Calculated properties

Task: estimate the DFT (PBEsol) result for the (11-20) surface plane of TaNbN (space group P3m1, No. 156) (6.2 Å thick layer).
Answer: electronic density of states near the Fermi level (within about 0.2 eV) 0.775 states/eV per atom

Q: What does PBE+U give for the (11-20) surface plane of O2-lithium cobaltate (7.0 Å thick layer)?
A: The calculated energy band gap is 0.44 eV.

Q: What does BLYP give for the (11-20) surface plane of titanium monosulphide (space group P-6m2, No. 187) (4.9 Å thick layer)?
A: The calculated energy band gap is 0.00 eV.

Experiment gives TiO2 (anatase, I41/amd) an ionisation energy of 7.3 eV (valence band maximum relative to vacuum).
Task: estimate the HSEsol result for the (010) surface plane of brookite titanium(IV) oxide (13.9 Å thick layer).
Answer: ionisation energy 8.86 eV

Task: estimate the DFT-LDA result for an atomically thin sheet of TlInI2 (remark: doubtful).
Answer: CBM depth below vacuum 2.87 eV

Q: What does r2SCAN+rVV10 give for germanane (germanium monohydride) (space group P-3m1, No. 164)?
A: The effective mass of electrons is 0.07 mₑ.

Task: estimate the r2SCAN+D3(BJ)-ATM result for ordered Cd0.5Zn0.5O (space group R3m, No. 160).
Answer: volume per atom 13.8 Å^3/atom

Task: estimate the DFT (PBEsol) result for Zn substituting for Ga in GaAlP2 (space group P-4m2) (1 in 8) (remark: doubtful).
Answer: substitution energy 1.02 eV

Task: estimate the PBEsol+D3 result for an atomically thin sheet of HgSbSe2S.
Answer: effective mass of electrons 0.21 mₑ

Task: estimate the DFT (r2SCAN) result for the (11-20) surface plane of NiMoP2 (space group P63/mmc, No. 194) (6.6 Å thick layer).
Answer: electronic density of states near the Fermi level (within about 0.2 eV) 0.498 states/eV per atom

Task: estimate the DFT (PBEsol) result for a (11-20) thin film of ordered Ga0.5Al0.5N (approximately 8 Å thick, with B on the outermost Ga sites).
Answer: CBM depth below vacuum 3.13 eV

Q: What does PBEsol+D3(BJ) give for the (010) surface plane of Na3AlGeSe (space group Ima2, No. 46) (6.9 Å thick layer) (remark: doubtful: it includes the strain energy of another functional's geometry)?
A: The specific surface energy is 0.50 J/m2.

Task: estimate the DFT (PBEsol) result for the (110) surface plane of RuNiAl3 (space group I4mm, No. 107) (6.5 Å thick layer).
Answer: electronic density of states near the Fermi level (within about 0.2 eV) 0.463 states/eV per atom

Task: estimate the DFT (r2SCAN) result for the (100) surface of Pt2GeSi (space group Pmn21) (3.6 Å film).
Answer: specific surface energy 0.98 J/m2

Q: What does DFT-LDA give for Pb2SnSeTe2 (space group P-3m1, No. 164)?
A: The volume per atom is 29.9 Å^3/atom.

In the lab, Sn (I41/amd) shows a mean surface energy of 0.68 J/m² (at the melting point).
Q: What does PET-OMat-S (machine-learned potential) give for the (100) surface plane of white tin (elemental tin) (17.3 Å thick layer)?
A: The specific surface energy is 0.37 J/m2.

Q: What does DFT (PBEsol) give for the (11-20) surface plane of ordered Mg0.25Zn0.75O (space group R3m, No. 160) (6.5 Å thick layer)?
A: The CBM depth below vacuum is 4.12 eV.

Q: What does DFT (PBE) give for Ba2MnO3 (space group C2/c, No. 15) (remark: not the ground state)?
A: The Debye temperature derived from elastic moduli is 292.0 K.

Q: What does PBE+D3(BJ) give for Hf2ZrS3Se3 (space group Cm)?
A: The E_form is -1.52 eV atom⁻¹.

Q: What does DFT (PBE) give for a neutral arsenic vacancy (site 2 of 3) in ordered GaP0.4As0.6 (space group Cm, No. 8) (30-site supercell) (remark: doubtful)?
A: The net μ_spin per cell is 0.108 μB and the maximum atom-resolved spin moment is 0.015 μB.

Task: estimate the bond-order (force field) result for Cd4ZnTe5 (space group R3m).
Answer: softest optical mode frequency at q = 0 (negative if unstable) 27.84 cm^-1

Q: What does SCAN give for neutral antisite tellurium on the selenium sublattice in a sheet of BiSbSeTe2 (35-site supercell)?
A: The ionisation energy is 5.34 eV.

Q: What does MACE-MPA-0 (machine-learned potential) give for ordered Zn0.5Cd1.5SnO4 (space group Pm, No. 6)?
A: The E_form is -1.49 eV atom⁻¹.

Task: estimate the DFT (PBEsol) result for bromine substituting for sulfur in a sheet of ordered In0.5Ga0.5S0.5Se0.5 (site fraction 1/9) (remark: doubtful).
Answer: substitution energy 0.85 eV

Q: What does PET-OMat-S (machine-learned potential) give for ordered Na2AuSb0.5As0.5 (space group Amm2, No. 38)?
A: The E_form is -0.48 eV atom⁻¹.

Q: What does DFT (PBEsol) give for the (010) surface plane of ordered Zr1.5Ti0.5N (space group Amm2, No. 38) (3.8 Å thick layer) (remark: doubtful: it includes the strain energy of another functional's geometry)?
A: The specific surface energy is 2.44 J/m2.

Task: estimate the MACE-MPA-0 (machine-learned potential) result for a neutral nitrogen vacancy (next to 3 Ti and 3 Zr) in ZrTi2N3 (space group P-3m1, No. 164) (relative to the pure elements, supercell of 24 atoms).
Answer: E_f 2.80 eV

Q: What does DFT (r2SCAN) give for the (100) surface plane of FeB-type hafnium monosilicide (10.2 Å thick layer)?
A: The calculated energy band gap is 0.00 eV.

Q: What does DFT (PBE) give for the (010) surface plane of ordered BiSbSe1.5Te1.5 (space group Cm, No. 8) (4.2 Å thick layer)?
A: The average nearest-neighbor distance is 2.697 Å, the slab thickness d between the centres of the outermost atoms is 5.264 Å and the minimum distance between any two atoms is 2.562 Å.

Task: estimate the DFT (PBE) result for a neutral oxygen vacancy (site 3 of 4) in MnZnO2 (space group P1, No. 1) (relative to the pure elements, supercell of 32 atoms).
Answer: E_f 3.46 eV

Q: What does DFT (PBE) give for a sheet of 1T-HfSe2 (space group P-3m1) (5 layers)?
A: The CBM depth below vacuum is 5.13 eV.

When GaP (F-43m) is measured, the surface energy is 1.5 J/m² (single crystal, (110) face, indentation bend fracture).
Task: estimate the PBE+D3(BJ) result for the (10-10) surface of wurtzite GaP (space group P63mc) (10.1 Å film) (remark: doubtful: it includes the strain energy of another functional's geometry).
Answer: specific surface energy 0.89 J/m2